formula & space group & theory & result \\
\hline
SrMgNiGa & #160 & r²SCAN & intraband plasma frequency 4.40 eV; v$_{F}$,rms 5.81 ×10⁵ m/s; product of electrical resistivity ρ and carrier mean free path λ 16.0 ×10⁻¹⁶ Ω m²; min. plasma freq. 2.02 eV; highest plasma frequency ω$_{p}$ in any direction 5.20 eV; ρλ product along the best axis 12.0 ×10⁻¹⁶ Ω m² \\
Sr2Au3GaSn4 & P-4m2 & r²SCAN & mean net atomic charge of Sr from Bader analysis 1.45 e; mean net atomic charge of Au from Bader analysis -1.11 e; mean net atomic charge of Ga from Bader analysis -0.08 e; mean net atomic charge of Sn from Bader analysis 0.12 e \\
Tl$_{2}$VCl$_{3}$F & #71 & r2SCAN+U+rVV10 shifted to the HSE06 gap & static refractive index n(0) 2.02; electronic contribution to the dielectric constant 4.07; n at 589 nm 2.09; birefringence in the long-wavelength limit 0.040; double refraction for 589 nm light 0.040; photon energy hν at the 1 per micron onset of direct absorption 3.29 eV \\
GdOs$_{2}$GeSi & #107 & r²SCAN & 4s orbital population per Ge atom (occupied states) 1.3; E$_{F}$-referenced center of mass of the occupied Ge 4s partial DOS -9.69 eV; 4p orbital population per Ge atom (occupied states) 2.9; E$_{F}$-referenced center of mass of the occupied Ge 4p partial DOS -3.94 eV; 3p orbital population per Si atom (occupied states) 2.8; E$_{F}$-referenced center of mass of the occupied Si 3p partial DOS -4.03 eV \\
Ta2V3Mn & R-3m & r²SCAN & bulk modulus B$_{0}$ 229 GPa \\
La$_{2}$MgIr$_{5}$B$_{2}$ & #127 & r²SCAN & unscreened plasma energy of the conduction electrons 3.91 eV; minimum principal-axis bare plasma energy ħω_p,min 3.09 eV; lowest plasmon energy ħω_pl 14.32 eV; α$_{s}$ (opaque sample) 46 %; visible light transmittance of a 10 nm film 24 %; bandwidth of hyperbolic dispersion 0.00 eV \\
Sr3Y3MgS8 & R-3m & r2SCAN+rVV10 & ΔE$_{f}$ -2.31 eV/atom \\
BaZr(AsO$_{4}$)$_{2}$ & #12 & r2SCAN shifted to the HSE06 gap & static refractive index n(0) 1.73; electronic contribution to the dielectric constant 3.00; n at 589 nm 1.75; birefringence in the long-wavelength limit 0.045; double refraction for 589 nm light 0.047; Abbe number 48 \\
V$_{4}$Co$_{5}$As$_{5}$ & #82 & r²SCAN & bulk-to-shear modulus ratio 2.03; longitudinal speed of sound 6.35 km s⁻¹; sound velocity v$_{T}$ (shear mode) 3.46 km s⁻¹; average sound velocity 3.86 km s⁻¹; Debye temperature T$_{D}$ 473 K; minimum lattice thermal conductivity κ$_{min}$ 1.3 W/mK \\
HgGeSe & #11 & r2SCAN+rVV10 & real part of the dielectric function at 633 nm 10; imaginary dielectric function ε$_{2}$(633 nm) 22 \\
ScVPt$_{6}$ & #123 & r2SCAN+SOC & V orbital magnetic moment (spin quantization axis along c) 0.045 μ_B; orbital moment μ$_{L}$ of V for spins parallel to the a axis 0.025 μ_B \\
Mg$_{3}$Pd$_{2}$PtZn$_{3}$ & #189 & r²SCAN & interband contribution to ε$_{2}$ at 0.5 eV 91; interband contribution to ε$_{2}$ at 0.75 eV 55; interband contribution to ε$_{2}$ at 1 eV 34; interband contribution to ε$_{2}$ at 1.25 eV 21; interband contribution to ε$_{2}$ at 1.5 eV 13; interband contribution to ε$_{2}$ at 2 eV 8.8 \\
KCa$_{2}$IO$_{6}$ & #31 & r²SCAN & calculated smallest valence-to-conduction band separation at the same k-point 3.57 eV; calculated band gap including spin-orbit coupling 3.57 eV \\
La$_{3}$Ru$_{4}$Ge$_{4}$ & #217 & r²SCAN & 5d orbital population per La atom (occupied states) 2.1; E$_{F}$-referenced center of mass of the occupied La 5d partial DOS -2.37 eV; 4f orbital population per La atom (occupied states) 0.2; E$_{F}$-referenced center of mass of the occupied La 4f partial DOS -1.49 eV; 4d orbital population per Ru atom (occupied states) 7.4; E$_{F}$-referenced center of mass of the occupied Ru 4d partial DOS -2.27 eV \\
NaAgZnF$_{4}$ & #74 & r2SCAN shifted to the HSE06 gap & static refractive index n(0) 1.51; electronic contribution to the dielectric constant 2.28; n at 589 nm 1.52; birefringence in the long-wavelength limit 0.014; double refraction for 589 nm light 0.015; Abbe number 48 \\
C9H5ClCrO3 & P212121 & r2SCAN+rVV10 & E$_{hull}$ 403 meV atom⁻¹; cohesive energy 5.28 eV/atom; mass density 1.87 g cm⁻³ \\